Computed values

Crystal & Space group & Theory & Refractive index anisotropy (Δn) & Index of refraction (n) \\
\hline
Ca$_2$BiBr & #166 & r²SCAN, of the electrons alone, at long wavelengths & 0.293 & 2.565 \\
Li$_2$PbO$_3$ & #15 & HSE06, of the electrons alone, at long wavelengths & 0.149 & 2.088 \\
Tl$_2$CdSnTe$_4$ & #121 & r²SCAN, of the electrons alone & 0.161 & 3.426 \\
Tl2HgSnSe4 & I-42m & r²SCAN, of the electrons alone & 0.233 & 3.045 \\